{"formula": "phosphosilicate glass with one P to eight Si (modelled as Si32P4O74)", "case": "reaction P=O + H2O → P(OH)-OH of one molecule with one P=O bond, at one 1.46 Å bond picked as typical, with the attacked P bonded to 4 O, and the double bond's O to 1 P", "xc": "r²SCAN+rVV10", "remark": "not checked against measurements; the glass is a bond-switching model", "ΔE(free molecule + empty glass → pre-reaction complex) [eV]": -0.61}
{"formula": "hydrogenated amorphous silicon carbonitride (SiCN:H) with 39% H (modelled as Si36N22C28H54)", "case": "reaction Si-C + HF → Si-F + H-C of one molecule with one Si-C bond, at one 1.89 Å bond picked as typical, with the attacked Si bonded to 3 N and 1 C, and the leaving C to 2 H and 2 Si at angles of 107°, 110° and 115° to the bond", "xc": "PBE0-D3(BJ) on r²SCAN+rVV10 geometries", "remark": "not checked against measurements; the glass is a bond-switching model", "ΔE(free molecule + empty glass → pre-reaction complex) [eV]": -0.30}
{"formula": "OSG network (SiCOH) of composition Si27C18O45H54 with 1.5 silicon atoms per CH3 group", "case": "reaction Si-O + H2 → Si-H + H-O of one molecule with one Si-O bond, one bond selected for low E_TS, r = 1.64 Å, θ(Si–O–Si) = 127°, nearest neighbors of attacked Si: 3 O and 1 C, of leaving O: 2 Si", "xc": "r²SCAN on r²SCAN+rVV10 geometries", "remark": "not checked against measurements; the glass is a bond-switching model", "ΔE(free molecule + empty glass → pre-reaction complex) [eV]": 0.13}
{"formula": "amorphous SiOCN with 11 at.% H (Si40O40N18C10H14 model)", "case": "reaction Si-N + HF → Si-F + H-N of one molecule with one Si-N bond, single site selected for a low product, r(Si–N) = 1.75 Å, 2 O + 2 N on the attacked Si, 3 Si on the leaving N, angles to the bond 125°/126°", "xc": "r²SCAN on r²SCAN+rVV10 geometries", "remark": "not checked against measurements; the glass is a bond-switching model", "ΔE(free molecule + empty glass → pre-reaction complex) [eV]": -0.34}
{"formula": "densified amorphous SiO2", "case": "reaction Si-O + HF → Si-F + H-O of one molecule with one Si-O bond, at one 1.65 Å bond picked for a low transition state, with the attacked Si bonded to 4 O, and the leaving O to 2 Si at an angle of 123° to the bond", "xc": "r²SCAN+rVV10", "remark": "not checked against measurements; the glass is a bond-switching model", "ΔE(free molecule + empty glass → pre-reaction complex) [eV]": -0.34}
{"formula": "amorphous silicon oxycarbide with 9% C and no H (modelled as Si42C10O64)", "case": "reaction Si-O + HF → Si-F + H-O of one molecule with one Si-O bond, at one 1.67 Å bond picked for a low transition state, with the attacked Si bonded to 4 O, and the leaving O to 2 Si at an angle of 133° to the bond", "xc": "PBE0-D3(BJ) on r²SCAN+rVV10 geometries", "remark": "not checked against measurements; the glass is a bond-switching model", "ΔE(free molecule + empty glass → pre-reaction complex) [eV]": -0.50}
{"formula": "SiO2 (amorphous, Si:OH = 6:1, model formula Si36O75H6)", "case": "reaction Si-O + H2 → Si-H + H-O of one molecule with one Si-O bond, for one representative 1.61 Å Si–O bond, attacked Si coordinated by 4 O, leaving O by 2 Si, Si–O–Si angle 157°", "xc": "rev-vdW-DF2 on r²SCAN+rVV10 geometries", "remark": "not checked against measurements; the glass is a bond-switching model", "ΔE(free molecule + empty glass → pre-reaction complex) [eV]": 0.37}
{"formula": "hydrogenated amorphous silicon carbide (SiC:H) with 42% H (modelled as Si40C44H60)", "case": "reaction Si-H + H2 → Si-H + H2 of one molecule with one Si-H bond, at one 1.48 Å bond picked as typical, with the attacked Si bonded to H at 1.48, C at 1.85, C at 1.87 and C at 1.89 Å, and the leaving H to 1 Si", "xc": "PBE0-D3(BJ) on r²SCAN+rVV10 geometries", "remark": "not checked against measurements; the glass is a bond-switching model", "ΔE(free molecule + empty glass → pre-reaction complex) [eV]": -0.14}